With transition-state theory with Eckart tunneling on PBE0-D3(BJ)//ωB97X-D3(BJ), we obtain for the gas-phase abstraction by CH$_3$ from Rh(EtCp)(CO)2 giving Rh(cyclo[C(CH$_2$CH$_2$)CHCHCHCH])(CO)$_2$ and CH$_4$ (remark: not checked against measurements) a log10 k$_{HPL}$ at 100 °C (k in cm³/molecule/s) of -18.3, a log10 k$_{HPL}$ at 200 °C (k in cm³/molecule/s) of -17.5, a log10 k$_{HPL}$ at 300 °C (k in cm³/molecule/s) of -16.8 and a log10 k$_{HPL}$ at 400 °C (k in cm³/molecule/s) of -16.3.
Calculations on SiF3 adsorbed on Si-terminated TaSi2(10-12) precovered with 3.9 Cl per nm² (1.53 nm² cell) with rev-vdW-DF2 (remark: this method missed its lab check on clean surfaces) yield a reaction energy to form it from the gases HF, SiH$_4$ and H$_2$ of -4.38 eV and a change in adsorbate binding energy from the clean surface (positive = weakened, negative = strengthened) of 0.08 eV.
With ωB97X-D3(BJ), we obtain for the transition state of the gas-phase protolysis WH2Cp2 + CH3CH2OH → WH(CH3CH2O)Cp2 + H2 (S = 0 pathway) a bond-breaking W···H distance of 2.39 Å, a Mayer bond order (MBO) of the W–H bond being broken of 0.38, a bond-breaking H···O distance of 1.23 Å, a Mayer bond order (MBO) of the H–O bond being broken of 0.37, an interatomic distance R(W-O) of the incipient bond of 2.58 Å and a MBO of the forming W–O bond of 0.32.
Calculations on an O atom (bonded to 2 Ga; 2.91 Å from the defect) at an O vacancy (charge 0; the missing O was bonded to 2 Ga and 1 Zn; nearest metals Ga at 1.5 Å, Ga at 1.6 Å, Zn at 2.7 Å, Ga at 3.0 Å and Ga at 3.5 Å) in amorphous InGaZnO_x (In/Ga/Zn molar ratio 1/4/1) with r2SCAN (remark: not checked against measurements; a learned potential made the glass; with the core hole its sign may differ) yield an initial-state O 1s core-level shift (CLS) from the mean O binding energy in the defect-free film of -0.28 eV and a ΔE$_B$(O 1s, initial state) with respect to the same site in the defect-free cell of 0.04 eV.
Calculations on gaseous NbCl5(OH2) (name: aquapentachloroniobium) with binary-encounter-Bethe (BEB) theory on G0W0 levels//ωB97X-D3(BJ) (remark: not checked against measurements) yield a Maxwellian-averaged ionization rate coefficient at an electron temperature of 2 eV of 4.7e-16 m³/s, a Maxwellian-averaged ionization rate coefficient at an electron temperature of 3 eV of 4.6e-15 m³/s, a Maxwellian-averaged ionization rate coefficient at an electron temperature of 5 eV of 3.2e-14 m³/s and a Maxwellian-averaged ionization rate coefficient at an electron temperature of 10 eV of 1.7e-13 m³/s.
With rev-vdW-DF2, we obtain for the band of the bend of OH bonded to two Al (mixed with the rock of CH3 bonded to Al; the 2nd highest in wavenumber of 3 such; 2 modes per cell) at the reacting site after the step O-SiMe3* + Al2Me6 → O-Al2Me5* + SiMe4 (earlier: SiMe3(NMe2) binds at O-H and loses NMe2 as HNMe2) on hydroxylated α-Al$_2$O$_3$(0001) with a bridging OH density of 15.3 nm⁻² (computational cell 1.4 nm² in area) (remark: not checked against measurements; the product may have lower forms; less sure, as it couples to atoms that were held) an IR intensity per cell from the dynamic dipole normal to the surface of 15 km/mol.
Calculations on Al on Si's site next to N on O's site in α-quartz SiO2 (space group P3221) (in its lowest form at each charge) with HSE06 (remark: the pair may not be bound; the supercell may bias an open shell's anisotropy; not checked against measurements) yield a ∂E^f/∂ε$_{biax}$, (001) plane, tensile ε > 0, q = -1, E$_F$ = VBM of -57 meV/%, a lowest slope of formation energy vs. tensile strain among defect orientations, uniaxial stress along [100], charge -1, Fermi level at the valence band maximum of -42 meV/% and an upper limit over orientations of the formation energy vs. tensile strain slope, uniaxial stress along [100], charge -1, Fermi energy at the valence band edge of -11 meV/%.
With B2GP-PLYP-D3(BJ)//ωB97X-D3(BJ), we obtain for the gas-phase dissociation YCl3(py) → YCl2(py) + Cl (py: pyridine) (remark: not checked against measurements) a BDE(0 K) of 5.29 eV.
With r2SCAN, we obtain for a P-on-Ga substitution in cubic GaAs (charge +2, Td symmetry, atom: the defect's P, with 4 As as neighbours) an on-site IFC along the stiffest principal axis (rest of the lattice fixed) of 11.0 eV/Å², a middle eigenvalue of the on-site force-constant matrix with all other atoms held fixed of 11.0 eV/Å² and a self-force constant along the softest principal axis with the rest of the lattice frozen of 10.9 eV/Å².
With r2SCAN, we obtain for a Ga atom (bonded to 4 O; 3.41 Å from the defect) at interstitial H (charge -1; as H on metal; nearest metals Zn at 1.6 Å, In at 1.9 Å, Ga at 3.4 Å, Zn at 3.5 Å and Zn at 3.5 Å) in amorphous InGaZnO_x (In/Ga/Zn molar ratio 2/1/2) (remark: not checked against measurements; a learned potential made the glass; usually not the lowest form at this charge; without the cell's charged background, about 0.2 eV higher per unit of positive charge; with the core hole its sign may differ) an initial-state Ga 1s core-level shift (CLS) from the mean Ga binding energy in the defect-free film of -0.07 eV and a ΔE$_B$(Ga 1s, initial state) with respect to the same site in the defect-free cell of 0.02 eV.
Calculations on an O atom (bonded to 2 Ga; 2.68 Å from the defect) at an O vacancy holding one H (charge +1; as H on metal; the missing O was bonded to 3 Ga; nearest metals Ga at 1.6 Å, Ga at 2.0 Å, Ga at 3.0 Å, Ga at 3.1 Å and Zn at 3.3 Å) in amorphous Ga-Zn oxide (Ga:Zn = 5:1) with HSE06 on r2SCAN geometries (remark: such values missed their lab check; a learned potential made the glass; includes a lasting rearrangement of the glass) yield a ¹⁷O QCC (C_Q) of -5.40 MHz.
With r2SCAN+rVV10 on rev-vdW-DF2 geometries, we obtain for an ordered monolayer of the carboxylic acid C13H10O2 (R-COOH → RCOO* + H*, R = biphenyl-4-yl, H* on a surface anion) on clean AlN(10$\bar{1}$0) (remark: not checked against measurements; a small difference, which magnifies errors) a differential reaction energy per molecule from 2.59 to 3.24 molecules/nm² (negative = favorable) of -6.1 eV and a differential reaction energy per molecule from 3.24 to 4.32 molecules/nm² (negative = favorable) of -3.2 eV.
Calculations on B on Be's site next to a vacancy of Be in wurtzite BeO (space group P63mc) (charge -1, atom: O with 1 B at 1.42 Å and 2 Be at 1.62 Å, 1.4 Å from the defect) with PBEsol ΔSCF on r2SCAN geometries (remark: such values missed their lab check) yield a binding-energy shift of the O 1s photoemission peak from its position in the defect-free material of -0.68 eV.
With PBEsol, we obtain for randomly placed Ag atoms on Al sites in Al3Sc (space group Pm-3m) (2.9 per 100 lattice sites, or 4% of the Al sites) a mass density of 3.32 g/cm^3 and a volume change relative to the perfect crystal with the same number of lattice sites (uncertainty at least 0.5 percentage points) of 0.0 %.
With B3LYP-D4/C-PCM, we obtain for the intermediate in the aqueous cleavage of the Si-C bond of Si(CH3)(OH)2-CH3 (a cluster model of a low-k organosilicate) by water (3 further explicit waters, in pure water, dissociative path; at this point: with the bond broken and nothing in its place) a r(Si–C_leaving) of 3.249 Å.
With HSE06, we obtain for the Al-N pair (Al$_{Zr}$–N$_{O}$) in monoclinic ZrO$_2$ (space group No. 14) (global-minimum configuration found for each charge state) (remark: the supercell may bias an open shell's anisotropy; not checked against measurements) a defect level E(+3/+2) − E$_v$, hydrostatic strain with ΔV/V₀ = -1.5% of 1.659 eV, a defect level E(+3/+2) − E$_v$, hydrostatic strain with ΔV/V₀ = +1.5% of 1.775 eV, an ε(+3/+2) − E$_{VBM}$ at -2% biaxial (001) strain of 1.768 eV, an ε(+3/+2) − E$_{VBM}$ at +2% biaxial (001) strain of 1.699 eV, a Fermi level above E$_V$ at which the stable charge state changes between +3 and +2, at -1% strain under uniaxial stress along [100] of 1.756 eV and a Fermi level above E$_V$ at which the stable charge state changes between +3 and +2, at +1% strain under uniaxial stress along [100] of 1.661 eV.
With RPBE//r2SCAN+rVV10, we obtain for the removal of one surface atom as CO2(g) on 4H-SiC(000-1), with one H on each top C atom, after adsorbing 6.1 O per nm² (0.98 nm² cell) (remark: not checked against measurements; a rebuilt layer, which a real surface needn't reach; an upper bound; on the hexagonally stacked one of this polytype's two terraces; this coverage is unstable against its neighbours, or a lower structure was missed) a removal energy at the easiest site found, with any ligands taken from the surface of -0.87 eV.
Calculations on the gas-phase ligand exchange Ir(Me-amd)(CO)2 + SiH3N(CH3)2 → Ir(N(CH3)2)(CO)2 + SiH3N(C(CH3)(NCH3))(CH3) (Me-amd: N,N'-dimethylacetamidinate) with r2SCAN-D4//ωB97X-D3(BJ) (remark: not checked against measurements) yield a molar reaction enthalpy Δ$_r$H at T = 298 K of 91.8 kJ/mol.
Calculations on the N-Y pair (N$_{O}$–Y$_{Zr}$) in zircon (ZrSiO$_4$) (global-minimum configuration found for each charge state) with HSE06 (remark: the pair may not be bound; not checked against measurements) yield a charge-state -2 relaxation volume, Fermi level pinned to the valence band edge of 12.8 Å^3, an Ω$_{rel}$ for q = -2 with E$_F$ at the conduction-band minimum of 3.9 Å^3, a ∂E^f/∂ε$_{biax}$, (001) plane, tensile ε > 0, q = -2, E$_F$ = VBM of -196 meV/%, a lowest slope of formation energy vs. tensile strain among defect orientations, uniaxial stress along [100], charge -2, Fermi level at the valence band maximum of -97 meV/% and an upper limit over orientations of the formation energy vs. tensile strain slope, uniaxial stress along [100], charge -2, Fermi energy at the valence band edge of -91 meV/%.
With optB88-vdW//rev-vdW-DF2, we obtain for SiH$_3$Cl* → SiH$_2$Cl* + H* on NiSi(111), Ni/Si termination, 1.9 OCH(CH3)CH2NMe2 per nm² precoverage (1.54 nm² cell, dmap: 1-dimethylamino-2-propoxide) (remark: the same calculation in rev-vdW-DF2 missed its lab check on clean surfaces' barriers; the layer rearranges into a lower form than its reference; the layer has a lower arrangement that the search missed) a reverse reaction barrier with respect to separately adsorbed products of 1.09 eV.
With LC-ωPBE-D3(BJ)/SMD//B3LYP-D4, we obtain for the aqueous cleavage of the Si-N bond of the silicon oxynitride cluster model Si(OSiH$_3$)$_2$(NH$_2$)-NHSiH$_3$ by OH⁻ with N(CH$_3$)$_4$⁺ (associative alternative to the most favorable pathway found, 1 M etchant as a preformed complex, 3 added explicit waters) (remark: this method missed its lab check; ωB97M-V's Si-N barriers are far below those from measured etch rates) a Gibbs free energy of activation ΔG‡ at 25 °C for the greatest climb from the reactants or any previously reached minimum of 69.4 kJ/mol.
Calculations on gaseous OsCl4 (name: osmium tetrachloride) with binary-encounter-Bethe (BEB) theory on G0W0 levels//ωB97X-D3(BJ) (remark: not checked against measurements; a ground state's spin is unsure) yield a maximum total EI cross section of 19.0 Å² and an electron ionization (EI) cross-section peak energy of 70 eV.
With r2SCAN on HSE06 geometries, we obtain for an Ir-on-In substitution in bixbyite In$_2$O$_3$ (space group No. 206) (charge +3, spin 3/2, on the In site with 6 O at a mean 2.18 Å, about S6 symmetry, nucleus: In with 6 O at 2.16 to 2.24 Å, 5.08 Å from the atom with the most spin, mean of 6 alike) a quadrupolar coupling constant C$_Q$ of ¹¹⁵In of 149 MHz and a Voronoi atomic spin population ρ of 0.000 electrons.
Calculations on gaseous Ir(SiClF2)Cl2 with r2SCAN-D4//ωB97X-D3(BJ) (remark: the singlet is spin-contaminated, so the true gap may be twice this; strong spin-orbit coupling is left out) yield a singlet–triplet energy difference (singlet minus triplet) of 19.7 kJ/mol.
With r2SCAN, we obtain for Be on Ga's site next to F on O's site in beta-Ga2O3 (space group C2/m) (charge 0, at a 4-fold site of Ga and a 3-fold site of O, Cs symmetry, local vibrational mode: the 2nd highest of 2) (remark: its lab check passed, but had no case like this; may lie within the host's longitudinal optical band) an ω$_{harm}$ of 847 cm^-1.
Calculations on an additional zinc atom in the amorphous ZrSiO$_4$ matrix (charge q = +1, E$_F$ − E$_{VBM}$ = E$_g$/2, mean of the per-cell minimum-energy sites) with HSE06 on r2SCAN geometries (remark: not checked against measurements; a learned potential made the glass; charge or spin leaves the guest in some cells) yield a solution energy referenced to the isolated Zn atom of -0.74 eV.
With RPBE on r2SCAN geometries, we obtain for Rh diffusing by the vacancy mechanism in Ti$_2$N (space group No. 136) (substitutional on the Ti site, paired with V_Ti) (remark: the same calculation in r2SCAN missed its lab check) an extrinsic diffusion activation energy (fixed vacancy concentration) of 1.65 eV.
With HSE06 ΔSCF, we obtain for a Si atom (bonded to 1 O at 1.66 Å, 1 S at 2.13 Å and 2 Si at 2.29 to 2.31 Å; bonded to the added S; 0.8 Å into the Si from the Si/SiO2 interface at the channel's upper face) at a Si dangling bond (backed by two Si and one O) with added SH (charge 0; at the Si/SiO2 interface at the channel's upper face) in a stack of HfO$_2$ on Si(001) with an interfacial SiO$_2$ layer (remark: atoms' shifts narrowly missed their lab check; one small model of the interface; the frozen core made Si's shifts 12% too large in test molecules) a Si 2p core-level shift relative to the same atom in the defect-free structure of 0.31 eV.
Calculations on a Mn-on-Mo substitution in MoP (space group No. 187) with optB86b-vdW on r2SCAN geometries (remark: not checked against measurements) yield a Mn impurity formation energy, referenced to bulk Mn and bulk Mo of 0.89 eV.
Calculations on gaseous In(CH2SiMe3)Cl2 (name: dichloro(trimethylsilylmethyl)indium) with G0W0@ωB97X-D3(BJ)//ωB97X-D3(BJ) (remark: not checked against measurements) yield a binding energy of occupied level 2, counted from the highest, with levels of like energy grouped of 11.2 eV, a binding energy of occupied level 3, counted from the highest, with levels of like energy grouped of 11.3 eV, a binding energy of occupied level 4, counted from the highest, with levels of like energy grouped of 11.6 eV, a binding energy of occupied level 5, counted from the highest, with levels of like energy grouped of 12.1 eV, a binding energy of occupied level 6, counted from the highest, with levels of like energy grouped of 12.3 eV and a binding energy of occupied level 7, counted from the highest, with levels of like energy grouped of 14.0 eV.
Calculations on the reaction Ir(MeCp)(chd)* + O* → Ir(MeCp)* + cyclo[CH(O)CHCH2CH2CHCH]* on Ir(111) precovered with 5.0 O per nm² (1.61 nm² cell, chd: 1,3-cyclohexadiene) with r2SCAN+rVV10//rev-vdW-DF2 (remark: the same calculation in rev-vdW-DF2 missed its lab check on clean surfaces' barriers; the path may rise further; only an estimate, as no saddle converged) yield an activation energy E$_a$ (reference: reactants adsorbed separately) of 1.09 eV.
With r2SCAN, we obtain for Mg on Hf's site next to N on O's site in HfZrO4 (space group Pc) (polar orthorhombic phase, Hf and Zr in alternate (001) planes, charge +2, at a 3-fold site of O, C1 symmetry, local vibrational mode: the highest of 2) a fractional contribution of the defect's nitrogen atom to the kinetic energy of the mode of 0.60, a fractional contribution to the kinetic energy of the mode from one oxygen atom located 1.35 Å from the defect nitrogen of 0.26 and a fractional contribution to the kinetic energy of the mode from one oxygen atom located 1.37 Å from the defect nitrogen of 0.14.